First-principles data

| Compound | Space group | Theory | Result |
|---|---|---|---|
| BaNi(CO3)2 | R-3, #148 | r2SCAN+U | bulk modulus B_0 86 GPa |
| Nb3Cl8 | P-3m1 | r2SCAN+rVV10 | hole eff. mass (ab plane) 3.7 mₑ; c-axis hole effective mass 20 mₑ |
| InAlP2S8 | P222, #16 | HSE | calculated bandgap energy 3.6 eV |
| SrFeCmO4 | I4mm, #107 | HSE | maximum magnitude of the sphere-integrated Cm moment 6.41 μB; max. abs. magnetic moment per Fe atom (within atomic spheres) 3.90 μB; max. abs. magnetic moment per O atom (within atomic spheres) 0.10 μB |